Formula & Symmetry & Theory & Mean Bader basin volume V$_{Bader}$ of Mg [Å3] & Mean Bader basin volume V$_{Bader}$ of Rh [Å3] & Mean Bader basin volume V$_{Bader}$ of Pd [Å3] & Mean Bader basin volume V$_{Bader}$ of Zn [Å3] \\
\hline
Mg2RhPd2Zn5 & P4/mbm & r2SCAN & 6.2 & 20.9 & 21.8 & 15.5 \\